crystal & case & theory & remark & vertical level above valence band of monolayer MoS2 (charge 0 to +1) [eV] & relaxation energy after the vertical transition (charge 0 to +1) [eV] & mass-weighted displacement ΔQ between the charge states (+1/0) [amu^½ Å] \\
\hline
interstitial hydrogen near the interface between amorphous SiO$_2$ and monolayer MoS$_2$ & 0.4 Å into monolayer MoS$_2$ from interface 1, bonded to 1 O in charge state +1 and to 1 S in charge state -1 & HSE06+D3(BJ) & one site in one model; its depth differs with its charge; this method missed its lab check; includes rebonding & 0.49 & 1.06 & 5.1 \\